Computed values

ordered Cd₀.₅Zn₀.₅S₀.₇₅Se₀.₂₅ in Cmm2, +2.4% [010] uniaxial strain
functional: DFT-r2SCAN
theoretical band gap: 1.63 eV

Hf2SnS3Se3 in P3m1, -1.5% biaxial strain in the (0001) plane
functional: HSE06+D3(BJ)
theoretical band gap: 0.57 eV

ZrAg3 in P63/mmc
functional: DFT-HSE06
theoretical band gap: 0.00 eV

ZrWIr₆ in P4/mmm
functional: DFT (LDA)
theoretical band gap: 0.00 eV

Fr2PdH6 in Fm-3m, at 3 GPa
functional: TASK
theoretical band gap: 4.67 eV

CsHS (cesium bisulfide) in P2₁/m
functional: DFT (LDA)
theoretical band gap: 3.01 eV

ordered AlP₀.₅As₀.₅ in P3m1
functional: DFT-HSE06
theoretical band gap: 2.30 eV

InAl₄N₂P₃ in R3m, biaxially strained by +3% in the (101̄0) plane, cell otherwise fixed
functional: r2SCAN+rVV10
theoretical band gap: 0.00 eV

Pt₂Rh₃Al₅ in P4/mmm
functional: DFT-HSE06
theoretical band gap: 0.00 eV

SnFe₃Ge₂ in P6/mmm, -1.5% [112̄0] uniaxial strain
functional: DFT-HSE06
theoretical band gap: 0.00 eV

HfN₂O₆F₂ in P3̄m1
functional: DFT-PBEsol
theoretical band gap: 3.09 eV

ordered Sn₀.₈Ge₀.₂S in I4
functional: DD-RSH-CAM
theoretical band gap: 0.58 eV